First-principles data

crystal; space group; case; method; d_max from Na to its first coordination shell [angstrom]; strain along the (100) plane normal [%]
Na2AuGaF6; C2/m; -0.5% biaxial strain in the (100) plane; HSE; 2.448; 0.255